{"compound": "La2CuFeO6", "space_group": "R-3", "method": "r²SCAN+U", "remark": "without LO-TO splitting", "ω_max(Γ) [cm^-1]": 621}